## SrCdH4F8 (F222)
HSE06 hybrid DFT results
density: 3.654 g/cm³
mean distance to the nearest neighbour: 1.319 Å
lattice constant a: 5.602 Å
lattice constant b: 10.38 Å
lattice constant c: 11.14 Å
mean distance from Sr to its 8 nearest neighbours: 2.507 Å

## Al4ScAs3Se3 (Pmm2)
GGA-PBEsol results
remark: doubtful
static dielectric constant: 10.9

## Mg3RuPd2Sn3 intermetallic (P-62m)
TM results
density of states within about 0.4 eV of the Fermi level: 0.434 states/eV per atom

## Pt2CuIn4 intermetallic (R-3m)
r2SCAN meta-GGA results
formation energy: -0.41 eV/atom